Computed values

Q: What does PBEsol give for SnSi2O6 in C2 (+3% uniaxial strain parallel to [100])?
A: The calculated E_gap is 3.30 eV.

Task: estimate the PBEsol0 result for ordered Na2Si0.5Ge0.5O3 in Cm.
Answer: calculated E_gap 5.59 eV